Calculated properties

hexagonal BaCaHN [P6_3mc, no. 186], ε_[0001] = -1.2%, uniaxial | HSE06 | theoretical smallest direct gap 2.833 eV | reciprocal of the direction-averaged inverse hole effective mass 1.781 mₑ | energy difference ΔE with respect to the unstrained lattice 0.713 meV atom⁻¹ | uniaxial normal stress (compression negative) -0.861 GPa
cubic Ca3GeO5 [P-43m, no. 215], ε_biax = -1.5% in the (001) plane | LDA | average volume per atom 13.7 Å³ per atom